We ran PBEsol on intermetallic Ag2ZnGa in I-4m2, no. 119 and found that its density of states within about 0.2 eV of the Fermi energy is 0.318 states/eV per atom, its average Fermi velocity is 8.995 10⁵ m/s, its shear modulus (VRH average) is 23.18 GPa, its isotropic Young's modulus in the Voigt–Reuss–Hill (VRH) scheme is 64.55 GPa, its C11 is 120.6 GPa and its C12 is 90.02 GPa.
When nickel telluride (Ni2Te) in Cmcm, no. 63 ((010) plane strained biaxially by +0.5%) is calculated with r2SCAN, the density of states within about 0.2 eV of the Fermi energy is 1.067 states/eV per atom.
We ran HISS on intermetallic VPd2Pt in P4/mmm, no. 123 ((100)-plane biaxial strain: -2.4%, cell clamped out of plane) and found that its density of states within about 0.2 eV of the Fermi energy is 0.374 states/eV per atom, its spin polarization near the Fermi level is 12.37 %, its largest atomic spin magnetic moment is 1.847 Bohr magnetons, its energy difference ΔE with respect to the unstrained lattice is 25.09 meV per atom and its avg. in-plane stress (+ = tension) is -11.98 GPa.
When Ru2CaGeAs in I4mm, no. 107 ((100) plane strained biaxially by -0.5%) is calculated with r2SCAN-L, the density of states within about 0.2 eV of the Fermi energy is 0.548 states/eV per atom, the energy difference ΔE with respect to the unstrained lattice is 0.724 meV per atom and the avg. in-plane stress (+ = tension) is -0.945 GPa.
When titanium selenide (TiSe3) in P21/m, no. 11 (under +2.4% shear between [010] and [100]) is calculated with GFN1-xTB (tight binding) (remark: doubtful), the density of states within about 0.2 eV of the Fermi energy is 0.214 states/eV per atom, the energy difference ΔE with respect to the unstrained lattice is 0.604 meV per atom and the τ_shear is 0.418 GPa.
We ran r2SCAN+D3(BJ) on V2HfS4Se2 in P-3m1, no. 164 and found that its density of states within about 0.2 eV of the Fermi energy is 0.345 states/eV per atom, its spin polarization near the Fermi level is 85.28 % and its largest atomic spin magnetic moment is 1.268 Bohr magnetons.
We ran PBEsol on Cu2PS4 in I-42m, no. 121 and found that its density of states within about 0.2 eV of the Fermi energy is 0.859 states/eV per atom, its shear modulus (VRH average) is 16.40 GPa, its isotropic Young's modulus in the Voigt–Reuss–Hill (VRH) scheme is 44.06 GPa, its C11 is 55.93 GPa, its C12 is 33.40 GPa and its C13 is 49.41 GPa.
When Ta2Ru3C2N3 in P3m1 is calculated with HSE06, the density of states within about 0.2 eV of the Fermi energy is 0.245 states/eV per atom.
We ran r2SCAN+SOC on TiWGe in P4/nmm and found that its density of states within about 0.2 eV of the Fermi energy is 0.649 states/eV per atom.
When inverse Heusler SnRuMn2 is calculated with BEEF-vdW, the density of states within about 0.2 eV of the Fermi energy is 1.012 states/eV per atom, the average Fermi velocity is 2.073 10⁵ m/s, the spin polarization near the Fermi level is -50.79 % and the largest atomic spin magnetic moment is 3.483 Bohr magnetons.
When intermetallic BaPt3Ag2 in P6/mmm, no. 191 is calculated with TM, the density of states within about 0.2 eV of the Fermi energy is 0.335 states/eV per atom.
When Cd4SnS4Te in R3m is calculated with PBEsol, the density of states within about 0.2 eV of the Fermi energy is 0.142 states/eV per atom, the shear modulus (VRH average) is 29.15 GPa, the isotropic Young's modulus in the Voigt–Reuss–Hill (VRH) scheme is 77.10 GPa, the C11 is 109.8 GPa, the C12 is 54.00 GPa and the C13 is 54.11 GPa.